Computed values

| Formula | Symmetry | System | Theory | Remark | Result |
|---|---|---|---|---|---|
| orthorhombic hafnium antimonide HfSb | Cmcm, No. 63 | r²SCAN geometry, a < b < c setting | LAK | - | vF (Fermi-surface average) 3.19 ×10⁵ m/s |
| SiHF* → SiF* + H* on the Si-terminated Mo3Si(110) surface | - | - | r2SCAN+rVV10//rev-vdW-DF2 | not checked against measurements | reaction energy at infinite separation of the adsorbed species 0.26 eV |
| amorphous In-Ga-Zn oxide (In:Ga:Zn = 4:1:1) | - | In atom (with a share of the trapped electrons; neighbours O at 2.18, 2.19, 2.23 and 2.56 Å; nearest metal In at 2.95 Å; 1.73 Å from the defect) at an O vacancy holding one H (charge -1; as H on metal; the missing O was bonded to 2 In and 1 Ga; nearest metals In at 1.7 Å, In at 1.8 Å, In at 2.1 Å, In at 3.0 Å and In at 3.6 Å) | r2SCAN | not checked against measurements; a learned potential made the glass; it may ionize in a larger cell; metals trap two of the electrons, and in HSE06 such forms are almost never as stable as charge +1; without the cell's charged background, about 0.2 eV higher per unit of positive charge; with the core hole its sign may differ | initial-state In 1s binding energy relative to the average for indium in the defect-free film 0.45 eV; initial-state In 1s core-level shift (CLS) from the same atom's binding energy in the pristine structure 0.20 eV |
| aqueous cleavage of the Si-N bond of SiCl(OH)2-NHSiH3 (a cluster model of nitride with leftover Cl) by acid hydrolysis with H3O⁺ | - | 1 M etchant, 3 more waters treated explicitly, associative channel | ωB97M-V/SMD//B3LYP-D4 | this method missed its lab check | product complex (PC) electronic energy relative to infinitely separated reactants -102.0 kJ/mol |
| amorphous Ga-Zn oxide (Ga:Zn = 1:5) | - | Zn atom (bonded to 4 O; 3.81 Å from the defect) at interstitial H (charge -1; as a hydroxyl; nearest metals Zn at 2.4 Å, Zn at 2.4 Å, Zn at 2.6 Å, Zn at 2.6 Å and Zn at 2.7 Å) | r2SCAN | not checked against measurements; a learned potential made the glass; metals trap two of the electrons, and in HSE06 such forms are almost never as stable as charge +1; includes a lasting rearrangement of the glass; without the cell's charged background, about 0.2 eV higher per unit of positive charge; with the core hole its sign may differ | initial-state Zn 1s binding energy relative to the average for zinc in the defect-free film 0.33 eV; initial-state Zn 1s core-level shift (CLS) from the same atom's binding energy in the pristine structure -0.27 eV |
| O vacancy near the interface of orthorhombic Hf0.5Zr0.5O2(100) on amorphous SiO2 | - | in orthorhombic Hf0.5Zr0.5O2, 1.8 Å from interface 2, at a mixed 1Hf/2Zr coordinated site | HSE06 | one site in one model; not converged with the cell's size; this method missed its lab check; includes rebonding | vertical level above valence band of orthorhombic Hf0.5Zr0.5O2 (charge +2 to +1) 5.41 eV; structural relaxation energy after vertical charging, q = +2 to q = +1 1.62 eV; vertical level above valence band of orthorhombic Hf0.5Zr0.5O2 (charge +1 to +2) 2.26 eV; structural relaxation energy after vertical charging, q = +1 to q = +2 1.53 eV; offset ΔQ of the potential energy minima in the configuration coordinate diagram, +2/+1 8.4 amu^½ Å |
| H-terminated Si(110) surface, one H atop each top Si atom, after Cl substitution of 7.2 H nm⁻² | - | reaction H(surface) + 1/2 Cl2(g) → Cl(surface) + 1/2 H2(g), lateral cell area of 1.25 nm² | r2SCAN+rVV10 | this method missed its lab check on metals | average ΔE of reaction over the coverage range from zero to the present coverage -1.68 eV |
| Ti on S's site in free-standing monolayer 2H-WS2 | - | - | HSE06 | a lower bound, as the guest's own compounds aren't counted; not checked against measurements | E^f[D^0] at the W-rich limit, with hcp Ti as the Ti reservoir 1.57 eV; E^f[D^0] at the S-rich limit, with hcp Ti as the Ti reservoir 2.94 eV |
| α-SiO2(0001) (quartz, bare siloxane termination + 4.9 adsorbed HBr per nm²) | - | removal of one surface atom as H2O(g), lateral cell area of 1.44 nm² | rev-vdW-DF2//r2SCAN+rVV10 | not checked against measurements; a rebuilt layer, which a real surface needn't reach; an upper bound | removal energy at the easiest site found, with any ligands taken from the surface 0.86 eV |
| the (331)[1-10] symmetric tilt grain boundary in rutile SnO2 | - | - | r2SCAN | not checked against measurements; a lower structure may exist | separation energy per unit area with respect to the crystal's relaxed free surfaces 1.89 J/m^2 |
| thermal ALD cycle TaF5 → purge → SiH2I2 → purge for TaSi2 on the Si-terminated (10-12) surface of TaSi2 | - | doses: 10 Pa for 2 s then 100 Pa for 10 s, with 5 s purges | a mean-field microkinetic model on rev-vdW-DF2 (worse than guessing on published processes) | this model missed its lab check; some by-products' volatility is assumed; a dose's limit may be the assumed depth at some temperatures | lower bound of the atomic layer deposition temperature window, scanned over 50–400 °C 150 °C; ALD window upper limit (scan range 50–400 °C) 400 °C |
| non-crystalline Al2O3 with 7.2 surface OH groups per square nanometer | - | inhibitor layer of (tert-butyl)(dimethylamino)dimethylsilane (bound by SiMe2(tBu)(NMe2) + H* → SiC6H15* + C2H7N), lateral cell area: 1.11 nm² | optB88-vdW//r2SCAN+rVV10 | r2SCAN+rVV10 missed its lab check on layers' densities and losses; one patch of a glass that a learned potential made; the slab has a lower form; this layer may not form | reaction energy per added molecule from 0 to 0.9 per nm² -1.38 eV; reaction energy per added molecule from 0.9 to 1.8 per nm² -1.37 eV; reaction energy per added molecule from 1.8 to 2.7 per nm² -0.14 eV |
| Ag | Fm-3m | jump of one solute Sb atom into a neighboring Ag vacancy, 2.9 Å jump with fractional vector 0, 0.5, 0.5 | r2SCAN + a wind-force scattering model | this method missed its lab check | K (= Z*w·ρ, j ∥ jump direction, negative along the electron flow) -580 μΩ-cm |
| surface reaction MoO2(CH3)I_ads → MoO2I_ads + CH3_ads over Mo(110) | - | - | r2SCAN+rVV10//rev-vdW-DF2 | this method puts whole depositions too far uphill; a bond is so stretched that an adsorbate may be little more than its pieces | reaction energy at infinite separation of the adsorbed species -0.60 eV |
| uncovered (0001) face of ruthenium | - | Cl atom (bonded to 3 Ru of the surface) of reacted HCl (split into Cl (on Ru) and H (on Ru)), adsorbed at an areal density of 0.99/nm² | r2SCAN ΔSCF on r2SCAN+rVV10 geometries | other products may be lower | Cl 2p3/2 binding energy (referenced to the Fermi level, calibrated to one measured line) 198.86 eV |
| manganese–cadmium neutral-atom pair in isolation | - | lowest-energy state found, zero impact parameter, as a function of c.m. collision energy | scalar-relativistic Hartree-Fock | not checked against measurements | minimum internuclear distance at a collision energy of 1 eV 2.564 Å; minimum internuclear distance at a collision energy of 3 eV 2.143 Å; minimum internuclear distance at a collision energy of 10 eV 1.740 Å; minimum internuclear distance at a collision energy of 30 eV 1.425 Å; minimum internuclear distance at a collision energy of 100 eV 1.104 Å; minimum internuclear distance at a collision energy of 300 eV 0.834 Å |
| gas-phase reaction SnCl4(thf) → SnCl4 + THF | - | thf: tetrahydrofuran | a collision-limit estimate on PBE0-D3(BJ) | not checked against measurements; at the collision or kT/h limit | log10 k∞ (s⁻¹), upper bound, 200 °C 13.0 |
| Mg_Al in γ-TiAl(110) (Al termination, depth 2.7 Å) | - | Miller indices refer to the four-atom cell | rev-vdW-DF2 | - | vertical offset of Mg above the highest atoms of the clean substrate -2.71 Å; Mg offset from the lattice site 0.02 Å; r(Mg–nearest Al) 2.78 Å; r(Mg–nearest Ti) 2.89 Å; Mg Bader charge 1.36 e; maximum host-atom displacement 0.08 Å |
| clean Ge(001)-2×1, strained by −3.0% in its plane | - | neutral P atom on Ge's site, 1.20 nm² cell | RPBE//r2SCAN+rVV10 | r2SCAN+rVV10 missed its lab check | segregation energy from layer 9 to layer 6, negative if favorable -0.13 eV |
| wurtzite-structure (B4) CoO(0001) with 5.7 bridging OH per nm², standing in for the native oxide of cobalt | - | reaction C2H3O2* + H2 → AcOH + H* at a full inhibitor layer of acetic acid (bound by AcOH + OH* → C2H3O2* + H2O; 5.7 per nm²), 1.40 nm² surface unit cell, gas-phase pressure of 10 Pa | transition-state theory on optB88-vdW//r2SCAN+rVV10 | r2SCAN+rVV10 missed its lab check on layers' densities and losses; this method nearly closes the oxide's gap | kB T² d ln k_des/dT for the gaseous product at 250 °C 1.17 eV; common logarithm of k_des in s⁻¹ for the volatile product at 250 °C 6.2 |
| gas-phase reaction GaF3 + H2S → GaF2(SH) + HF | - | - | ωB97M(2)//PBE0-D3(BJ) | not checked against measurements | heat of reaction at 298 K (ΔH, negative if exothermic) -22.1 kJ/mol |
| Ti at the Σ7 (321)[-111] symmetric tilt grain boundary in fcc Cu | - | substituting for Cu 0.5 Å from the boundary plane, one solute atom per 0.96 nm² | r2SCAN | this method missed its lab check | segregation energy ΔE_seg from a bulk Cu substitutional site (negative if bound) -0.32 eV |
| indium gallium oxide (amorphous, 1 In per 2 Ga) | - | Ga atom (bonded to 5 O; 2.93 Å from the defect) at interstitial H (charge -1; as a hydroxyl; nearest metals Ga at 2.3 Å, Ga at 2.5 Å, In at 2.7 Å, Ga at 2.9 Å and In at 3.1 Å) | HSE06 on r2SCAN geometries | such values missed their lab check; a learned potential made the glass; metals trap two of the electrons, and in HSE06 such forms are almost never as stable as charge +1 | ⁷¹Ga quadrupolar coupling constant C_Q -33.8 MHz |
| cubic Ni-Al compound NiAl | Pm-3m, No. 221 | vacancy-assisted Rh migration, occupying the Ni lattice site, associated with a missing Ni atom | optB86b-vdW on r2SCAN geometries | the same calculation in r2SCAN missed its lab check | extrinsic diffusion activation energy (fixed vacancy concentration) 2.90 eV |
| the gas-phase dissociation Si(GeH3)F3 → SiF3 + GeH3 | - | - | B2GP-PLYP-D3(BJ)//ωB97X-D3(BJ) | not checked against measurements | dissociation energy at 0 K 3.40 eV |
| an extra Al atom in amorphous Si4O5N2 | - | charge 0, mean over cells | r2SCAN | a learned potential made the glass; charge or spin leaves the guest in some cells | Al Bader charge, transition-state configuration of migration 1.48 e; transition-state total magnetic moment for migration 1 Bohr magnetons; closest-atom distance from Al in the transition-state configuration for migration 2.01 Å; E_strain of the glass (transition state of migration) 6.01 eV |
| splitting of Ta((CH3)3CNH2)(NH2) into Ta(NH2) and (CH3)3CNH2 (all species adsorbed) on nitrogen-terminated epsilon-TaN(10-11) | - | - | harmonic transition-state theory on RPBE//rev-vdW-DF2 | - | log10 of the forward rate constant in s⁻¹ at 200 °C 1.1; log10 of the forward rate constant in s⁻¹ at 300 °C 3.2; log10 of the forward rate constant in s⁻¹ at 400 °C 4.7; log10 of the reverse rate constant in s⁻¹ at 300 °C, per site at unit coverages 3.2 |
| bare MgO(100) | - | surface Mg atom (bonded to 5 O, and to Cl of the adsorbate; 0.1 Å above the adsorbate-free surface's top heavy atom; one of 4 alike) beside intact adsorbed SiCl4, coverage 0.71 per nm² | r2SCAN+rVV10 | a bond of the surface opens | shortest Mg–O bond 2.01 Å; longest Mg–O bond length 2.29 Å; d(Mg–Cl_ads) 2.63 Å |
| aqueous conversion of [Fe(NH2OH)(H2O)5]²⁺ (octahedral, quintet, ligand bound by 1 O on N, protonated at amine N) to [Fe(NH2OH)(H2O)4]²⁺ (trigonal bipyramidal, quintet, ligand bound by 1 O on N, protonated at amine N) | - | balanced by liquid water; ligand, in any protonation state: hydroxylamine | PBE0-D3(BJ)/SMD//B3LYP-D4 with no outer waters | not checked against measurements | standard-state Gibbs free energy change (25 °C) 9.0 kJ/mol |
| removal of one neutral oxygen atom from GaOF⁺ in vacuum to leave GaF⁺ | - | - | ωB97M-V//ωB97X-D3(BJ) | not checked against measurements | D(0 K) 2.77 eV |
| zinc-blende GaAs | F-43m, No. 216 | Sn on the As site, energetically preferred configuration in each charge state | HSE06 | - | relaxation volume of the defect with charge 0 13.0 Å^3; dE_f/dε for biaxial strain in the (001) plane, tension positive, q = 0 -67 meV/%; strain derivative of the defect formation energy for uniaxial stress along [110] (tensile strain positive), charge state 0, minimum over defect orientations -53 meV/%; dE_f/dε for uniaxial stress ∥ [110] (ε > 0 in tension, q = 0, max. over orientations) -13 meV/% |
| baddeleyite (ZrO2) | - | Fe on the Zr site, energetically preferred configuration in each charge state | r2SCAN | the supercell may bias an open shell's anisotropy; not checked against measurements | lowest diagonal component of the elastic dipole tensor in its principal axes, for charge state -1 and a Fermi level at the valence band edge (positive if it swells the crystal) -7.1 eV; intermediate principal value of the force dipole tensor (elastic dipole, positive for dilation of the crystal) in the -1 charge state, EF at the valence band top -2.5 eV; largest principal value of the elastic dipole tensor in charge state -1 with the Fermi level at the VBM (positive for lattice expansion) -0.2 eV |